Computed values

Q: What does r²SCAN+SOC give for the neutral B interstitial (B(i)) in monoclinic NbMo3As6 [#8] (30-site supercell, all Δμ = 0 relative to the elemental phases) (remark: doubtful: it includes the strain energy of another functional's geometry)?
A: The E_f is 0.5 eV.

Task: estimate the PET-MAD-S 1.6 (machine-learned potential) result for a neutral Sn-on-Ti antisite (Sn(Ti)) in tetragonal TiRh2Sn [#139] (32-site supercell, all Δμ = 0 relative to the elemental phases).
Answer: E_f 2.1 eV

Task: estimate the r²SCAN result for a neutral vacancy on the Ir sublattice (V(Ir)) in cubic IrCu7 [#225] (supercell size: 32 atoms, chemical potential limit: Cu-rich).
Answer: E_f 1.9 eV

Q: What does GGA-PBEsol give for a neutral Cd vacancy in CdZnO2 [I-42d] (32-atom cell, from the pure elements)?
A: The E_f is 4.5 eV.

Q: What does PET-MAD-S 1.6 (machine-learned potential) give for a neutral Zr-on-Au antisite (Zr(Au)) in hexagonal ZrAuIn [#194] (36-site supercell, all Δμ = 0 relative to the elemental phases)?
A: The E_f is 2.0 eV.

Q: What does r²SCAN+SOC give for a neutral vacancy on the Ru sublattice (V(Ru)) in tetragonal BaRuIrGe2 [#119] (25-site supercell, all Δμ = 0 relative to the elemental phases) (remark: doubtful: it includes the strain energy of another functional's geometry)?
A: The E_f is 0.9 eV.

Task: estimate the r²SCAN result for a neutral vacancy on the Mo sublattice (V(Mo)) in monoclinic Mo3N2 [#15] (supercell size: 30 atoms, chemical potential limit: Mo-rich).
Answer: E_f 0.3 eV

Task: estimate the GGA-PBEsol result for the neutral Cu interstitial (Cu(i)) in cubic LaCrF6 [#225] (32-site supercell, all Δμ = 0 relative to the elemental phases) (remark: doubtful).
Answer: E_f 3.8 eV

Task: estimate the GGA-PBEsol result for a neutral vacancy on the Sb sublattice (V(Sb)) (next to 1 Ga and 3 In) in orthorhombic In3GaSb4 [#25] (32-site supercell, all Δμ = 0 relative to the elemental phases) (remark: doubtful).
Answer: E_f 2.2 eV

Task: estimate the SevenNet-0 (machine-learned potential) result for a neutral vacancy on the Mg sublattice (V(Mg)) in orthorhombic CsRbMgSn [#38] (32-site supercell, all Δμ = 0 relative to the elemental phases).
Answer: E_f 0.8 eV

Task: estimate the r²SCAN result for a neutral vacancy on the C sublattice (V(C)) (next to 6 Zr) in trigonal Hf3Zr3C2N4 [#156] (36-site supercell, all Δμ = 0 relative to the elemental phases).
Answer: E_f 2.0 eV

Q: What does r²SCAN give for a neutral vacancy on the Ba sublattice (V(Ba)) in tetragonal BaCaLa2Rh [#123] (30-site supercell, all Δμ = 0 relative to the elemental phases)?
A: The E_f is 1.0 eV.